First-principles data

compound & space group & method & remark & result & observed \\
\hline
Bi$_{2}$CoZr$_{6}$ & P$\bar{6}$2m & DFT-r2SCAN & - & crystallographic density D$_{x}$ 8.57 g/cm³; energy relative to competing phases -42 meV/atom; cohesive energy E$_{c}$ 5.22 eV/atom; DOS(E$_{F}$) 0.66 per eV per atom & - \\
PdTi$_{4}$ & I4/mmm & DFT-r2SCAN & - & shear elastic modulus 43 GPa; E 115 GPa & - \\
P-3m1 HfTe2(0001) on Im-3m W(111) & - & r²SCAN+rVV10 & - & separation work 1.54 J m⁻²; shortest interatomic distance across the interface 2.60 Å; ΔΦ (HfTe$_{2}$ relative to W) 0.530 eV & - \\
Ag (111) on N-terminated MoN (11$\bar{2}$0) & - & r²SCAN+rVV10 & - & ideal work of separation (W$_{sep}$) 1.07 J m⁻²; adhesion energy W$_{ad}$ (capped at twice the metal's surface energy) 1.07 J m⁻²; equilibrium contact angle 97.7 degrees; film–substrate separation 1.63 Å & - \\
SiGe (001)/Ag interface & - & r²SCAN with HSE06 band edges & - & Schottky barrier Φ$_{n}$ 0.789 eV; Schottky barrier Φ$_{p}$ 0.245 eV & - \\
Si (110)/In interface & - & r²SCAN with HSE06 band edges & - & Schottky barrier Φ$_{n}$ 0.710 eV; Schottky barrier Φ$_{p}$ 0.409 eV & In on Si: Schottky barrier for electrons = 0.66 eV (n-type Si, electrochemically deposited polycrystalline metal, I-V) \\
Ta$_{2}$Se contact to α-In$_{2}$Se$_{3}$ monolayer (octahedral In down) & - & r²SCAN+rVV10 & - & work of separation without relaxation 0.415 J m⁻²; vertical separation d$_{z}$ at the interface 3.08 Å; contact work function 3.76 eV; E$_{vac}$(with sheet) − E$_{vac}$(without sheet) 0.0335 eV & - \\
TaN (11$\bar{2}$0) (P$\bar{6}$2m)/TiO$_{2}$ (100) (P4$_{2}$/mnm) interface & - & r²SCAN+rVV10 with HSE06 band edges & this method failed a lab check: a barrier's change between two metals on one substrate & Schottky barrier Φ$_{n}$ 0.548 eV; Schottky barrier Φ$_{p}$ 2.83 eV & - \\